DFT results

* substitutional CH2 on the Te site in a freestanding 2H-MoTe2 monolayer: rev-vdW-DF2 (remark: a lower bound, as the guest's own compounds aren't counted; not checked against measurements) E_f (q = 0), Mo-rich, μ_C from graphite and μ_H from H2 gas 1.23 eV, E_f (q = 0), Te-rich, μ_C from graphite and μ_H from H2 gas 1.49 eV